* CsNa3Li12Ge4O16 in I4/m: r²SCAN phonon free energy at 50 K 69 meV per atom, phonon free energy at 100 K 68 meV per atom, phonon free energy at 200 K 59 meV per atom, phonon free energy at 298 K 43 meV per atom, phonon free energy at 600 K -41 meV per atom, phonon free energy at 1000 K -207 meV per atom
* Ga2Ti2O7 in P21/c: r²SCAN phonon free energy at 50 K 73 meV per atom, phonon free energy at 100 K 71 meV per atom, phonon free energy at 200 K 62 meV per atom, phonon free energy at 298 K 46 meV per atom, phonon free energy at 600 K -37 meV per atom, phonon free energy at 1000 K -202 meV per atom
* monoclinic phospham in #13: r²SCAN phonon free energy at 50 K 166 meV per atom, phonon free energy at 100 K 166 meV per atom, phonon free energy at 200 K 162 meV per atom, phonon free energy at 298 K 155 meV per atom, phonon free energy at 600 K 108 meV per atom, phonon free energy at 1000 K 3 meV per atom
* rhombohedral lithium bifluoride in #166: r²SCAN phonon free energy at 50 K 103 meV per atom, phonon free energy at 100 K 102 meV per atom, phonon free energy at 200 K 95 meV per atom, phonon free energy at 298 K 81 meV per atom, phonon free energy at 600 K 7 meV per atom, phonon free energy at 1000 K -139 meV per atom
* rhombohedral Ba₃Pb₂Cl₁₀ in #166: r2SCAN+rVV10 phonon free energy at 50 K 21 meV per atom, phonon free energy at 100 K 14 meV per atom, phonon free energy at 200 K -13 meV per atom, phonon free energy at 298 K -51 meV per atom, phonon free energy at 600 K -213 meV per atom, phonon free energy at 1000 K -488 meV per atom
* Ti6O in P-31m: r²SCAN phonon free energy at 50 K 47 meV per atom, phonon free energy at 100 K 45 meV per atom, phonon free energy at 200 K 34 meV per atom, phonon free energy at 298 K 14 meV per atom, phonon free energy at 600 K -89 meV per atom, phonon free energy at 1000 K -284 meV per atom
* BaSr2MgSi2O8 in P-3m1: r²SCAN phonon free energy at 50 K 72 meV per atom, phonon free energy at 100 K 70 meV per atom, phonon free energy at 200 K 60 meV per atom, phonon free energy at 298 K 42 meV per atom, phonon free energy at 600 K -47 meV per atom, phonon free energy at 1000 K -220 meV per atom
* tetragonal La₂Mo₂O₇ in #88: r2SCAN+U phonon free energy at 50 K 59 meV per atom, phonon free energy at 100 K 57 meV per atom, phonon free energy at 200 K 47 meV per atom, phonon free energy at 298 K 29 meV per atom, phonon free energy at 600 K -64 meV per atom, phonon free energy at 1000 K -243 meV per atom
* corundum-type indium(III) oxide in #167: r²SCAN phonon free energy at 50 K 60 meV per atom, phonon free energy at 100 K 59 meV per atom, phonon free energy at 200 K 49 meV per atom, phonon free energy at 298 K 31 meV per atom, phonon free energy at 600 K -60 meV per atom, phonon free energy at 1000 K -237 meV per atom
* moganite-type aluminium phosphate: r²SCAN phonon free energy at 50 K 102 meV per atom, phonon free energy at 100 K 101 meV per atom, phonon free energy at 200 K 94 meV per atom, phonon free energy at 298 K 82 meV per atom, phonon free energy at 600 K 15 meV per atom, phonon free energy at 1000 K -124 meV per atom
* alpha-dysprosium(III) sulfide: r²SCAN phonon free energy at 50 K 34 meV per atom, phonon free energy at 100 K 31 meV per atom, phonon free energy at 200 K 13 meV per atom, phonon free energy at 298 K -15 meV per atom, phonon free energy at 600 K -143 meV per atom, phonon free energy at 1000 K -373 meV per atom
* cubic tantalum monoxide in #221: r²SCAN phonon free energy at 50 K 57 meV per atom, phonon free energy at 100 K 55 meV per atom, phonon free energy at 200 K 43 meV per atom, phonon free energy at 298 K 23 meV per atom, phonon free energy at 600 K -76 meV per atom, phonon free energy at 1000 K -264 meV per atom
* orthorhombic Rb₂MnCrS₄ in #70: r2SCAN+rVV10 phonon free energy at 50 K 33 meV per atom, phonon free energy at 100 K 28 meV per atom, phonon free energy at 200 K 6 meV per atom, phonon free energy at 298 K -27 meV per atom, phonon free energy at 600 K -168 meV per atom, phonon free energy at 1000 K -413 meV per atom
* Ba3Sr3As4P2 in P-62m: r2SCAN+rVV10 phonon free energy at 50 K 23 meV per atom, phonon free energy at 100 K 17 meV per atom, phonon free energy at 200 K -7 meV per atom, phonon free energy at 298 K -44 meV per atom, phonon free energy at 600 K -199 meV per atom, phonon free energy at 1000 K -464 meV per atom
* hexagonal AuTaS₂ in #187: r²SCAN phonon free energy at 50 K 42 meV per atom, phonon free energy at 100 K 38 meV per atom, phonon free energy at 200 K 20 meV per atom, phonon free energy at 298 K -7 meV per atom, phonon free energy at 600 K -131 meV per atom, phonon free energy at 1000 K -354 meV per atom
* PbTa4O11 in R32: r²SCAN phonon free energy at 50 K 67 meV per atom, phonon free energy at 100 K 64 meV per atom, phonon free energy at 200 K 54 meV per atom, phonon free energy at 298 K 35 meV per atom, phonon free energy at 600 K -56 meV per atom, phonon free energy at 1000 K -233 meV per atom